Computed values

formula & case & theory & remark & result \\
\hline
(101̄0) face of bare ruthenium & ordered monolayer of the carboxylic acid C5H10O2 (R-COOH → RCOO* + ½ H2, R = butyl), 3.49 molecules per square nanometre, with 2 in the computational cell & BEEF-vdW on rev-vdW-DF2 geometries & not checked against measurements & reaction energy per molecule (from the uncoated surface and the gas, negative if favourable) -1.64 eV; work function of the uncoated surface 4.95 eV \\
AlH₃(N(CH₃)₃) adsorbed on Al/Ru-terminated RuAl(110) & - & detailed balance with unit sticking on r²SCAN+rVV10//rev-vdW-DF2 & the same calculation in rev-vdW-DF2 missed its lab check on binding energies; the slab's lower magnetic state isn't used & log10 of the desorption rate constant in s⁻¹ (200 °C) -26.4; log10 of the desorption rate constant in s⁻¹ (300 °C) -18.8; log10 of the desorption rate constant in s⁻¹ (400 °C) -13.6 \\